Computed values

Formula & Symmetry & Case & Theory & Result & expt. \\
\hline
NiNb$_{2}$S$_{6}$ & C2/m, monoclinic & sheet, 2-layer & DFT-HSE06 & E$_{vac}$ − E$_{F}$ 5.8 eV & - \\
UCr$_{6}$P$_{4}$ & P$\bar{6}$m2, hexagonal & - & DFT-HSE06 & mean density of states in a window of roughly ±0.4 eV centred on E$_{F}$ 0.713 states/eV per atom & - \\
CaAgGa$_{3}$ & Fmm2, orthorhombic & - & DFT (LDA) & mean density of states in a window of roughly ±0.4 eV centred on E$_{F}$ 0.346 states/eV per atom & - \\
rutile GeO$_{2}$ & P4$_{2}$/mnm, tetragonal & substitutional selenium on the germanium site, 12.5% Se doping & HISS & calculated widest DOS gap near the Fermi level E$_{F}$ 3.767 eV; calculated HOMO-LUMO energy gap ΔE$_{HL}$ 3.767 eV & undoped GeO2 (rutile, P42/mnm): optical gap 5.35 eV (direct-allowed transition) \\